formula; symmetry; system; lab value; theory; remark; result
SnSi₅CGe₅; P3m1; -; -; PET-OMAD-S (machine-learned potential); -; bulk modulus 78 GPa
Hf₂Zr₂Se₇Te; Cm; +2% uniaxial strain along [001]; -; r2SCAN+D3(BJ); -; "lattice constant a 26.02 Å; lattice constant b 3.777 Å; lattice constant c 6.702 Å; density 6.374 g/cm³; mean distance to the nearest neighbour 2.695 Å; shortest distance from Zr to its first shell of neighbours 2.671 Å"
NbCrB₂; Amm2; -; -; r2SCAN; -; "density 6.994 g/cm³; mean distance to the nearest neighbour 2.040 Å; lattice constant a 3.032 Å; lattice constant b 3.128 Å; lattice constant c 8.338 Å; mean distance from the Cr site to its 7 nearest neighbours 2.304 Å"
Mo₄AuGeC₂; P6̄m2; -1.6% uniaxial strain along [11-20]; -; HISS; -; theoretical band gap 0.00 eV
TiAuTl₂; P4/mmm; -; -; r2SCAN; -; theoretical band gap 0.00 eV
Sc₂HfNiCu₂Al₃; Amm2; +1.2% biaxial strain in the (001) plane; -; r2SCAN; -; "density of states within about 0.2 eV of the Fermi level 0.554 states/eV per atom; energy relative to the unstrained cell 2.790 meV/atom; mean in-plane stress, positive in tension 2.281 GPa"
MnIr₃Al₂; P4/mmm; -; -; MACE-MPA-0 (machine-learned potential); not the ground state; volume 13.8 Å³/atom
HgO; I4/mmm; -; -; rev-vdW-DF2; doubtful; "mean distance to the nearest neighbour 2.440 Å; lattice constant a 3.451 Å; lattice constant c 4.919 Å; mean distance from the Hg site to its 3 nearest neighbours 2.440 Å"
ZrMoWO8; Cm; -1.5% uniaxial strain along [010]; -; HSE06; -; "theoretical smallest direct gap 4.207 eV; hole mass (harmonic mean over directions) 1.907 m_e"
CdGd₃O; R3̄m; -3% uniaxial strain along [0001]; -; HSE06; -; magnetic moment 0.00 μB/atom
Zn₄SnTe₄Se; Cm; -; -; PET-OMat-S+D3(BJ) (machine-learned potential); without LO-TO splitting; highest zone-center phonon 220 cm-1
TaMnPt₆; P4/mmm; -; -; rVV10; -; "density of states within about 0.2 eV of the Fermi level 0.532 states/eV per atom; spin polarisation near the Fermi level 17.18 %; shear modulus (Hill average) 94.44 GPa; Young's modulus (Hill average) 248.2 GPa; elastic constant C11 360.1 GPa; elastic constant C12 122.6 GPa"
MoCr2C; Cmcm; -; -; PBEsol; -; density of states within about 0.2 eV of the Fermi level 0.722 states/eV per atom
Ir₃Si₄; C2/m; -; Ir3Si4 (Rh3Si4 type, Pnma): density 11.36 g/cm³ (powder, X-ray density); r2SCAN; -; "density 10.61 g/cm³; mean distance to the nearest neighbour 2.415 Å; lattice constant a 11.83 Å; lattice constant b 3.683 Å; lattice constant c 4.951 Å; β of the conventional cell 92.23 °"
TiAu₄; I4/m; -1% biaxial strain in the (001) plane; -; HSE06; -; volume 16.8 Å³/atom
NbMo₇; P4/mmm; at 20 GPa; -; MACE-MPA-0 (machine-learned potential); -; volume 15.1 Å³/atom